First-principles data

According to DFT (r2SCAN), a Si dangling bond (backed by three Si, a centre of the Pb family) with added H near the interface of SiO2 layer on Si(001) (model no. 3) (0.9 Å into the Si from interface 1) (remark: one site in one model; shallow levels aren't counted; a lower structure may be missing) has a stable charge state throughout the Si band gap of 0.00 e.